First-principles data

Crystal	Case	Theory	Remark	Result
As2Se3 in non-crystalline form	reaction As-Se + H2O → As-OH + H-Se of one molecule with one As-Se bond, at one 2.4 Å bond picked as typical, with the attacked As bonded to 3 Se, and the leaving Se to 1 Se and 1 As at an angle of 97° to the bond	transition-state theory on r2SCAN+rVV10	not checked against measurements; a learned potential made the glass; no tunnelling or back reaction	log10 of the frequency factor in s⁻¹ at 900 °C, zero-point term included 12.3
amorphous SiBCN containing 8 atomic percent hydrogen (modeled as Si28B24N54C8H10)	reaction Si-N + H2 → Si-H + H-N of one molecule with one Si-N bond, for one 1.74 Å Si–N linkage taken as typical, its attacked Si having 4 bonds to N and its outgoing N having 1 to B and 2 to Si, at 116° and 121° to the linkage	transition-state theory on r2SCAN+rVV10	not checked against measurements; the glass is a bond-switching model; other bonds change too; the attacked bond doesn't fully break; no tunnelling or back reaction	log10 of the frequency factor in s⁻¹ at 25 °C, zero-point term included 12.3; log10 of the frequency factor in s⁻¹ at 400 °C, zero-point term included 12.1; log10 of the frequency factor in s⁻¹ at 900 °C, zero-point term included 11.9
amorphous SiCN:H dielectric whose H atomic fraction is 21% (represented by Si46N32C26H28)	reaction Si-H + H2O → Si-OH + H2 of one molecule with one Si-H bond, at one 1.49 Å bond picked for a low transition state and for a low product, with the attacked Si bonded to 1 H and 3 N, and the leaving H to 1 Si	transition-state theory on r2SCAN+rVV10	not checked against measurements; the glass is a bond-switching model; no tunnelling or back reaction	log10 of the frequency factor in s⁻¹ at 25 °C, zero-point term included 13.7; log10 of the frequency factor in s⁻¹ at 400 °C, zero-point term included 12.6; log10 of the frequency factor in s⁻¹ at 900 °C, zero-point term included 12.2
amorphous SiCN:H dielectric whose H atomic fraction is 39% (represented by Si36N22C28H54)	reaction Si-N + H2 → Si-H + H-N of one molecule with one Si-N bond, one 1.79 Å Si-N bond singled out for a low TS, attacked Si center bearing 1 N and 3 C, outgoing N attached to 3 Si with its other bonds 106° and 115° from the one that breaks	transition-state theory on r2SCAN+rVV10	not checked against measurements; the glass is a bond-switching model; other bonds change too; the highest of 2 saddles; rough, as the saddle's unstable mode wasn't resolved; no tunnelling or back reaction	log10 of the frequency factor in s⁻¹ at 25 °C, zero-point term included 6.7; log₁₀ of the elementary-step rate constant in s⁻¹ once the molecule has reached the bond, at 400 °C -5.4; lg r at 400 °C (reaction frequency r per bond in s⁻¹, gas uptake equilibrated at 1 bar) -7.2; log10 of the frequency factor in s⁻¹ at 400 °C, zero-point term included 7.6; log₁₀ of the elementary-step rate constant in s⁻¹ once the molecule has reached the bond, at 900 °C 0.2; lg r at 900 °C (reaction frequency r per bond in s⁻¹, gas uptake equilibrated at 1 bar) -1.6